First-principles data

DFT-PBEsol gives In5RhSc in P4/mmm (remark: without LO-TO splitting) a highest optical phonon frequency at Γ of 207 1/cm.

WC predicts that LiNbRhTl in F-43m has a V/N of 15.9 Å³/atom.